Simulation summary

| crystal | case | method | remark | hole mass (harmonic mean over directions) [m_e] |
|---|---|---|---|---|
| chalcopyrite MgSiN2 | +2.4% biaxial strain in (001), no Poisson relaxation | DFT (PBEsol) | doubtful | 1.407 |